First-principles data

Q: What does ωB97X-D3(BJ) give for the gas-phase formation of IrI(CO)3 and SiH2ClI from IrCl(CO)3 and SiH2I2 via ligand exchange?
A: The reaction entropy at 298 K and 1 bar is 2.0 J/(mol K) and the zero-point contribution to the reaction enthalpy is 0.8 kJ/mol.

Q: What does ωB97X-D3(BJ) give for the gas-phase protolysis Ti(N(CH3)2)2Cl2 + N2H4 → Ti(N(CH3)2)(NH2NH)Cl2 + HN(CH3)2?
A: The reaction entropy at 298 K and 1 bar is -5.4 J/(mol K) and the zero-point contribution to the reaction enthalpy is 0.8 kJ/mol.

Task: estimate the ωB97X-D3(BJ) result for the gas-phase ligand exchange PtH2(CH3)Cp + BH3 → PtH3Cp + BH2CH3.
Answer: reaction entropy at 298 K and 1 bar 37.6 J/(mol K) and zero-point contribution to the reaction enthalpy 0.5 kJ/mol

Task: estimate the ωB97X-D3(BJ) result for the gas-phase protolysis Cu(iPr-amd) + (CH3)2NNH2 → Cu(CH3N(CH3)NH) + HiPr-amd (HiPr-amd: N,N'-diisopropylacetamidine, iPr-amd: N,N'-diisopropylacetamidinate).
Answer: reaction entropy at 298 K and 1 bar 10.6 J/(mol K) and zero-point contribution to the reaction enthalpy 0.7 kJ/mol

Task: estimate the ωB97X-D3(BJ) result for the gas-phase formation of AlH2Cl and BH2CH3 from AlH(CH3)Cl and BH3 via ligand exchange.
Answer: reaction entropy at 298 K and 1 bar 4.4 J/(mol K) and zero-point contribution to the reaction enthalpy 1.3 kJ/mol

Task: estimate the ωB97X-D3(BJ) result for the protolytic elimination of HCl from MoCl4 + CH3SH to form Mo(CH3S)Cl3 in the gas phase.
Answer: reaction entropy at 298 K and 1 bar 0.8 J/(mol K) and zero-point contribution to the reaction enthalpy -4.6 kJ/mol

Q: What does ωB97X-D3(BJ) give for the gas-phase protolysis ReF6 + CH3OH → Re(CH3O)F5 + HF?
A: The reaction entropy at 298 K and 1 bar is -10.0 J/(mol K) and the zero-point contribution to the reaction enthalpy is -2.1 kJ/mol.

Task: estimate the ωB97X-D3(BJ) result for the gas-phase protolysis YCp3 + HCl → YCp2Cl + CpH.
Answer: reaction entropy at 298 K and 1 bar 69.0 J/(mol K) and zero-point contribution to the reaction enthalpy 6.8 kJ/mol